Calculations on the bound O–vacancy pair, with the vacancy on the Ti site, in Ti2AlN (space group P6_3/mmc) with r²SCAN (remark: not checked against measurements) yield a common logarithm of the vacancy content per matrix atom that puts half of the O in O–vacancy complexes at 100 °C of -3.2, a common logarithm of the vacancy content per matrix atom that puts half of the O in O–vacancy complexes at 400 °C of -2.0 and a common logarithm of the vacancy content per matrix atom that puts half of the O in O–vacancy complexes at 800 °C of -1.5.